With EAM (force field), we obtain for B11 ZrAg (space group P4/nmm) (remark: doubtful: it relaxed to a cell whose proportions differ from the given one's by over 8%; without LO-TO splitting) an ω_max(Γ) of 193 cm^-1.
With DFT-LDA, we obtain for Pb2TiMnO6 (space group P4/mmm) a DOS near EF (about ±0.2 eV) of 0.145 states/eV per atom, a spin polarization P close to the Fermi level of 86.64 % and a largest local magnetic moment (spin contribution) of 2.543 μB.